pristine Mo(110), band of the C-H stretch of CH3 bonded to three Mo (the 3rd highest in wavenumber of 3 such; one mode per cell) at the reacting site after the step InMe3 → InMe2* + Me*, 1.1 nm² cell by PBEsol (remark: the product may have lower forms) → average interatomic distance in the bonds that stretch 1.149 Å